According to transition-state theory on r2SCAN+rVV10, the reaction Mo(PhEt)2 → C16H19Mo* + H* (by C-H scission; Mo(PhEt)2 = bis(ethylbenzene)molybdenum) at a full inhibitor layer of acetic acid (bound by AcOH → C2H3O2* + ½ H2; 7.4 per nm²), less one molecule per cell, on W (110), bare (1.48 nm² cell, gas at 10 Pa) (remark: not checked against measurements; an unconfirmed saddle; with estimated vibrations) has an Arrhenius activation energy of the surface reaction starting from the adsorbed state at 250 °C of 1.60 eV, a log10(ν / s⁻¹) of the reaction out of the adsorbed state at 250 °C of 11.6, a log10[k(250 °C)/s⁻¹] for the adsorbed precursor state reacting of -3.8, a base-10 logarithm of the reverse rate coefficient in s⁻¹ at 250 °C of 8.4 and a log10 γ (γ = reaction probability per collision) at 250 °C of -17.3. According to r2SCAN ΔSCF on r2SCAN+rVV10 geometries, an N atom (in C6H18N3Sn; bonded to 2 C and Sn) of reacted Sn(NMe2)4 (split into C6H18N3Sn (on Si) and C2H6N (on Si)) on pristine p(2×2)-reconstructed Si(100) with buckled dimers (coverage 0.85 per nm²) (remark: its lab check passed, but had no case like this; other products may be lower) has a N 1s core-electron binding energy (CEBE) from the adsorbate-free substrate's vacuum level on a scale anchored to one measured line of 403.13 eV. At the r2SCAN level, the Σ5 (310)[001] symmetric tilt coincidence-site-lattice boundary in CsCl-type RuAl with Cl occupying the Ru site (most stable site, one solute atom per 0.84 nm²) shows a minimum Cl-Ru distance from the solute of 2.33 Å, a minimum Cl-Al distance from the solute of 2.34 Å, a Q_Bader(Cl solute) of -0.81 e, an on-site moment of the Cl solute by Hirshfeld population analysis of 0.00 Bohr magnetons and a Voronoi cell volume of the Cl solute of 15.1 Å³. According to PBEsol, random vacancies on the Ti sublattice of titanium aluminide (P4/mmm) (11.8 per 100 lattice sites, or 24% of the Ti sites) (remark: the lattice partly rebuilt itself on relaxing; a cell changed shape, which a film might not allow; not fully relaxed) has a shortest Ti–Ti distance of 2.54 Å, a d_min(Ti–Al) of 2.48 Å and a shortest Al–Al distance of 2.62 Å. According to HSE06 on r2SCAN geometries, a Zn atom (neighbours O at 1.88, 1.92 and 1.93 Å; nearest metal In at 3.09 Å; 2.01 Å from the defect) at an O vacancy (charge +1; the missing O was bonded to 1 In, 1 Ga and 2 Zn; nearest metals Ga at 1.8 Å, Zn at 2.0 Å, In at 2.3 Å, Zn at 2.6 Å and Ga at 3.5 Å) in low-density amorphous InGaZnO4 (5.53 g/cm³) (remark: a learned potential made the glass; this form is never the stable one in HSE06) has a s-channel spin population in the atom's projector augmented-wave sphere of 0.032 electrons, a p-projected spin density integrated over the atomic PAW sphere of 0.034 electrons and a nd↑ − nd↓ in the atom's PAW sphere of 0.007 electrons. At the r2SCAN+rVV10 level, the reaction Al* + CF3COOH(g) → Al(CF3COO)* + H* (on O) at a top Al atom (originally bonded to 3 O) on bare α-Al2O3(0001) (1.37 nm² cell) (remark: not checked against measurements) shows a reaction energy of ligand uptake of -2.65 eV. At the HSE06 (relaxed in HSE06) level, an O vacancy occupied by two H in amorphous In-Ga-Zn oxide with In:Ga:Zn = 2:3:1 (remark: a learned potential made the glass; not checked against measurements) shows a SD across sites of the lowest single-hop Ea (2 M–H → M–H + OH, charge state 0) of 0.59 eV. According to r2SCAN+rVV10 on r2SCAN geometries, Mo interstitial in a-Ta2O5 (Fermi level at mid-gap) (remark: not checked against measurements; a learned potential made the glass) has a q of the most stable charge state of 5 e.